Crystal, Space group, System, Method, E_strain [meV/atom], Average of the two in-plane principal stresses (tension taken as positive) [GPa]
wolframite-type MgWO4, -, biaxially strained by -2% in the (001) plane, SCAN+rVV10, 8.901, -6.434
tetragonal Al3PAs2, #119, "+2% (001) biaxial strain, out-of-plane dimension fixed", GFN1-xTB (tight binding), 7.588, 2.698